Computed values

crystal; symmetry; case; theory; remark; result
amorphous Ga-Zn oxide (Ga:Zn = 1:2); -; O atom (neighbours Ga at 1.79 Å (which has 4 O), Zn at 1.87 Å (4 O), Zn at 1.93 Å (4 O)), defect-free, quenched sample 2, 1 eV broadening, energy scale calibrated to ZnO's measured peak; LAK with a full core hole on r2SCAN geometries; "not checked against measurements; a learned potential made the glass"; "O K-edge absorption intensity at the top of peak 1 of 2 (as a cross section) 1.03 Mb; O K-edge absorption cross section at the 2nd of 2 peaks 0.36 Mb"
amorphous gallium-zinc oxide (1:5 Ga:Zn); -; "Zn atom (bonded to 3 O; 3.53 Å from the defect) at an O vacancy holding two H (charge 0; as two H on metals; the missing O was bonded to 4 Zn; nearest metals Zn at 2.0 Å, Zn at 2.1 Å, Zn at 2.4 Å, Zn at 2.8 Å and Zn at 2.9 Å)"; LAK on r2SCAN geometries; "such values missed their lab check; a learned potential made the glass; includes a lasting rearrangement of the glass"; nuclear quadrupole coupling constant C_Q of ⁶⁷Zn 52.3 MHz
SiO2-on-Si(001) system compressed by 1.5% along both in-plane axes; -; "Si atom (bonded to 1 O at 1.62 Å and 3 Si at 2.31 to 2.32 Å; bonded to the added O; 8.7 Å into the Si from the other interface) at interstitial O (charge 0; 8.1 Å into the Si from the interface) in a stack"; PBEsol ΔSCF on HSE06 geometries; "atoms' shifts narrowly missed their lab check; one small model of the interface; the frozen core made Si's shifts 12% too large in test molecules"; "Si 2p BE shift (zero at the mean line inside defect-free Si) 0.50 eV; Si 2p binding energy shift due to initial-state effects, relative to the line averaged over the silicon interior before the defect is introduced 0.23 eV; final-state component of the Si 2p CLS (vs. defect-free Si interior average) 0.27 eV"
a-InGaZnO (In:Ga:Zn = 3:2:1); -; "O atom (bonded to 1 In, 1 Ga and 2 Zn; to 1 Ga and 3 Zn without the defect; 2.42 Å from the defect) at an O vacancy with one H 3.5 Å away (charge -1; as H on metal; the missing O was bonded to 1 Ga and 3 Zn; the metals nearest to the vacant site are Zn at 1.5 Å, Ga at 1.7 Å, Zn at 2.0 Å, In at 3.3 Å and Ga at 3.5 Å)"; HSE06 on r2SCAN geometries; "such values missed their lab check; a learned potential made the glass; metals trap two of the electrons, and in HSE06 such forms are almost never as stable as charge +1"; ¹⁷O quadrupole coupling constant (C_Q) 2.43 MHz
RuTi; Pm-3m; iridium diffusion by exchange with a vacancy, occupying the Ru lattice site, associated with a missing Ru atom; PBEsol on r2SCAN geometries; not checked against measurements; solute–vacancy binding energy (positive = attractive) 0.13 eV
clean hexagonal La2O3(0001) slab; -; ordered monolayer of the carboxylic acid C9H18O2 (R-COOH → RCOO* + H*, R = octyl, H* on a surface anion), 2.99 molecules per square nanometre, with 2 in the computational cell; rev-vdW-DF2; includes a rearrangement of the surface; "N_gauche in the tails 0 per cell; mean number of adsorbate–substrate bonds 4 per molecule; mean O_ads–La_surf bond length 2.77 angstrom"
4H-carborundum; P6_3mc; oxygen–titanium defect pair (OC–TiSi), 4H polytype, charge +1, spin 1/2, on the hexagonal site of C and the quasi-cubic site of Si, about Cs symmetry, nucleus: Si with 4 C at 1.83 to 1.91 Å, 3.11 Å from the atom with the most spin, mean of 2 alike; HSE; -; "Voronoi spin population of the atom 0.007 electrons; l = 0 projected spin population in the atom's PAW sphere 0.003 electrons; p-orbital spin population in the atom's PAW sphere 0.003 electrons"
ordered Hf0.5Zr0.5O2; P2_1; hafnium-site platinum (PtHf), atomically ordered alloy; r2SCAN with HSE06 band edges; -; "zero-phonon line for electron capture in charge state 0 2.87 eV; Franck–Condon shift for electron capture at charge 0 1.63 eV; mean energy of the phonons coupled to electron capture by a center of charge 0 56 meV; lower limit on the Huang–Rhys factor for electron capture by a center of charge 0 29.2; classical barrier for nonradiative electron capture in the 0 charge state 0.24 eV; luminescence band width at 300 K for capture of an electron by the defect with charge 0 0.80 eV"